Simulation summary

Task: estimate the r²SCAN result for CsBe₂ScF₈ in R-3, rhombohedral.
Answer: quadrupole coupling size (Be) 0.513 MHz, highest NQR line (Be) 0.256 MHz, field gradient Vzz (Sc) -0.42 ×10²¹ V/m², field gradient's asymmetry (Sc) 0.00, quadrupole coupling size (Sc) 2.24 MHz and highest NQR line (Sc) 0.480 MHz

Task: estimate the r²SCAN result for ZrRh₅In₂ in I4/mmm, tetragonal.
Answer: quadrupole coupling size (In) 96.4 MHz and highest NQR line (In) 16.1 MHz

Q: What does r²SCAN give for Sc₂AlGe in P2₁/m, monoclinic?
A: The quadrupole coupling size (Ge) is 9.06 MHz and the highest NQR line (Ge) is 1.51 MHz.

Task: estimate the r2SCAN+rVV10 result for NaLaI4 in P2/m.
Answer: quadrupole coupling size (La) 34.8 MHz and highest NQR line (La) 7.34 MHz

Task: estimate the r²SCAN result for NbCoRhPd in Pmmm, orthorhombic.
Answer: quadrupole coupling size (Co) 11.8 MHz, highest NQR line (Co) 2.41 MHz, field gradient Vzz (Rh) -3.66 ×10²¹ V/m², field gradient's asymmetry (Rh) 0.06, field gradient Vzz (Pd) 2.88 ×10²¹ V/m² and field gradient's asymmetry (Pd) 0.57

Q: What does r²SCAN give for sodalite-type Sr₄Al₆WO₁₆ in I-43m, cubic?
A: The quadrupole coupling size (Al) is 5.07 MHz, the highest NQR line (Al) is 1.52 MHz and the field gradient Vzz (W) is 0.00 ×10²¹ V/m².

Q: What does r2SCAN+U give for Sr₂La₂CuTi₃O₁₂ in P4/mmm, tetragonal?
A: The quadrupole coupling size (La) is 9.69 MHz, the highest NQR line (La) is 2.08 MHz, the field gradient Vzz (Cu) is -8.44 ×10²¹ V/m², the field gradient's asymmetry (Cu) is 0.00, the quadrupole coupling size (Cu) is 44.9 MHz and the highest NQR line (Cu) is 22.4 MHz.

Task: estimate the r²SCAN result for CaGdNi2Zn in Imm2.
Answer: quadrupole coupling size (Gd) 380 MHz, highest NQR line (Gd) 195 MHz, field gradient Vzz (Ni) 4.68 ×10²¹ V/m², field gradient's asymmetry (Ni) 0.78, quadrupole coupling size (Ni) 18.3 MHz and highest NQR line (Ni) 10.0 MHz

Task: estimate the r²SCAN result for Sc₆Ge₂Se₃S in C2/m, monoclinic.
Answer: quadrupole coupling size (S) 1.21 MHz and highest NQR line (S) 0.630 MHz

Q: What does r2SCAN+rVV10 give for BiAs₃ in R-3m, rhombohedral?
A: The quadrupole coupling size (As) is 57.9 MHz and the highest NQR line (As) is 32.9 MHz.

Task: estimate the r2SCAN+rVV10 result for Cs₂NbCl₆ in Fm-3m, cubic.
Answer: quadrupole coupling size (Nb) 113 MHz, highest NQR line (Nb) 18.8 MHz, field gradient Vzz (Cl) 7.03 ×10²¹ V/m², field gradient's asymmetry (Cl) 0.45, quadrupole coupling size (Cl) 13.9 MHz and highest NQR line (Cl) 7.18 MHz

Q: What does r2SCAN+rVV10 give for BaPdAl in P4/nmm, tetragonal?
A: The quadrupole coupling size (Pd) is 12.2 MHz, the highest NQR line (Pd) is 3.66 MHz, the field gradient Vzz (Al) is -1.14 ×10²¹ V/m², the field gradient's asymmetry (Al) is 0.00, the quadrupole coupling size (Al) is 4.03 MHz and the highest NQR line (Al) is 1.21 MHz.

Task: estimate the r²SCAN result for VCo₂Zn in P4/mmm, tetragonal.
Answer: quadrupole coupling size (Co) 28.6 MHz, highest NQR line (Co) 5.77 MHz, field gradient Vzz (Zn) -2.33 ×10²¹ V/m², field gradient's asymmetry (Zn) 0.40, quadrupole coupling size (Zn) 6.86 MHz and highest NQR line (Zn) 2.00 MHz

Task: estimate the r2SCAN+U result for LaCrGeO₅ in Pbam, orthorhombic.
Answer: quadrupole coupling size (Cr) 3.98 MHz, highest NQR line (Cr) 1.99 MHz, field gradient Vzz (Ge) 3.58 ×10²¹ V/m², field gradient's asymmetry (Ge) 0.31, quadrupole coupling size (Ge) 17.0 MHz and highest NQR line (Ge) 2.80 MHz

Q: What does r2SCAN+U give for MnV2O5 in Cmcm?
A: The quadrupole coupling size (V) is 5.50 MHz and the highest NQR line (V) is 1.12 MHz.

Task: estimate the r²SCAN result for Bi2MgO4 in P42/mbc.
Answer: quadrupole coupling size (Mg) 2.35 MHz and highest NQR line (Mg) 0.683 MHz

Q: What does r²SCAN give for ScRuSbO₆ in P4₂nm, tetragonal?
A: The quadrupole coupling size (Ru) is 198 MHz, the highest NQR line (Ru) is 59.0 MHz, the field gradient Vzz (Sb) is 6.53 ×10²¹ V/m², the field gradient's asymmetry (Sb) is 0.19, the quadrupole coupling size (Sb) is 85.8 MHz and the highest NQR line (Sb) is 25.6 MHz.

Q: What does r²SCAN give for LaHfZrN₃ in P2₁/m, monoclinic?
A: The quadrupole coupling size (Hf) is 1241 MHz, the highest NQR line (Hf) is 256 MHz, the field gradient Vzz (Zr) is 4.83 ×10²¹ V/m², the field gradient's asymmetry (Zr) is 0.41, the quadrupole coupling size (Zr) is 20.6 MHz and the highest NQR line (Zr) is 5.98 MHz.

Task: estimate the r2SCAN+rVV10 result for C₇H₁₄ClNO₂ in P2₁/m, monoclinic.
Answer: quadrupole coupling size (Cl) 7.56 MHz and highest NQR line (Cl) 4.07 MHz

Q: What does r2SCAN+U give for BaNiF6 in R-3m?
A: The quadrupole coupling size (Ni) is 0.718 MHz, the highest NQR line (Ni) is 0.359 MHz, the field gradient Vzz (F) is 20.7 ×10²¹ V/m² and the field gradient's asymmetry (F) is 0.15.

Task: estimate the r²SCAN result for Zr₂Ni₂Cu₂GaAl in P-4m2, tetragonal.
Answer: quadrupole coupling size (Cu) 1.96 MHz, highest NQR line (Cu) 1.12 MHz, field gradient Vzz (Ga) 0.26 ×10²¹ V/m², field gradient's asymmetry (Ga) 0.00, quadrupole coupling size (Ga) 1.09 MHz and highest NQR line (Ga) 0.544 MHz

Q: What does r²SCAN give for Mg₂Co₃CrS₈ in R-3m, rhombohedral?
A: The quadrupole coupling size (Co) is 14.5 MHz, the highest NQR line (Co) is 2.86 MHz, the field gradient Vzz (Cr) is -1.86 ×10²¹ V/m², the field gradient's asymmetry (Cr) is 0.00, the quadrupole coupling size (Cr) is 6.75 MHz and the highest NQR line (Cr) is 3.37 MHz.

Task: estimate the r2SCAN+U result for 6H-A phase of Ba₃NiSb₂O₉.
Answer: quadrupole coupling size (Sb) 18.2 MHz and highest NQR line (Sb) 5.44 MHz

Q: What does r²SCAN give for GdZnIn in P6₃/mmc, hexagonal?
A: The quadrupole coupling size (Zn) is 15.2 MHz, the highest NQR line (Zn) is 4.57 MHz, the field gradient Vzz (In) is 10.6 ×10²¹ V/m², the field gradient's asymmetry (In) is 0.00, the quadrupole coupling size (In) is 198 MHz and the highest NQR line (In) is 33.0 MHz.

Task: estimate the r²SCAN result for SrNbSbO6 in P-31c.
Answer: quadrupole coupling size (Nb) 31.8 MHz, highest NQR line (Nb) 5.30 MHz, field gradient Vzz (Sb) 0.94 ×10²¹ V/m², field gradient's asymmetry (Sb) 0.00, quadrupole coupling size (Sb) 12.3 MHz and highest NQR line (Sb) 3.70 MHz

Q: What does r²SCAN give for TiTaPd₂ in P4/mmm, tetragonal?
A: The quadrupole coupling size (Ta) is 126 MHz, the highest NQR line (Ta) is 27.0 MHz, the field gradient Vzz (Pd) is -2.00 ×10²¹ V/m², the field gradient's asymmetry (Pd) is 0.00, the quadrupole coupling size (Pd) is 31.9 MHz and the highest NQR line (Pd) is 9.58 MHz.

Q: What does r2SCAN+rVV10 give for Cs₃K₃SrI₈ in R-3m, rhombohedral?
A: The quadrupole coupling size (K) is 0.650 MHz, the highest NQR line (K) is 0.331 MHz, the field gradient Vzz (Sr) is 0.55 ×10²¹ V/m², the field gradient's asymmetry (Sr) is 0.00, the quadrupole coupling size (Sr) is 4.09 MHz and the highest NQR line (Sr) is 0.681 MHz.

Task: estimate the r²SCAN result for Ba₂BiHfO₆ in I4/m, tetragonal.
Answer: quadrupole coupling size (Bi) 9.92 MHz, highest NQR line (Bi) 1.65 MHz, field gradient Vzz (Hf) 1.15 ×10²¹ V/m², field gradient's asymmetry (Hf) 0.00, quadrupole coupling size (Hf) 94.0 MHz and highest NQR line (Hf) 20.1 MHz

Task: estimate the r2SCAN+rVV10 result for chalcostibite CuSbS₂.
Answer: quadrupole coupling size (Sb) 321 MHz and highest NQR line (Sb) 96.1 MHz

Q: What does r2SCAN+rVV10 give for NiGeSe₃ in C2/m, monoclinic?
A: The quadrupole coupling size (Ge) is 0.952 MHz and the highest NQR line (Ge) is 0.158 MHz.

Q: What does r²SCAN give for HoOCl in P4/nmm?
A: The quadrupole coupling size (Cl) is 1.69 MHz and the highest NQR line (Cl) is 0.845 MHz.

Task: estimate the r²SCAN result for CaAl₂TeO₆ in C2/c, monoclinic.
Answer: quadrupole coupling size (Al) 8.83 MHz, highest NQR line (Al) 2.37 MHz, field gradient Vzz (Te) -39.0 ×10²¹ V/m² and field gradient's asymmetry (Te) 0.53